[r²SCAN] Ru [P63/mmc, no. 194], defect pair of interstitial oxygen and off-center chlorine substituting for ruthenium, 96-site supercell, 3.02 Å apart, sharing no host neighbours, Cl beside 3 Ru, O beside 4 Ru (remark: not checked against measurements; may include binding to the vacancy beside Cl; the interaction reaches far, so further shells and periodic images may matter): binding energy (positive for attraction) = 0.308 eV